monoclinic HfPuCl₆ (C2/m) / r²SCAN+rVV10 / current spin polarisation P: 100 %
triclinic Cu₃OF₅ (P1) / r2SCAN meta-GGA / current spin polarisation P: -84 %
orthorhombic Ru₂Ba₃O₇ (Cmmm) / r²SCAN+rVV10 / current spin polarisation P: -60 %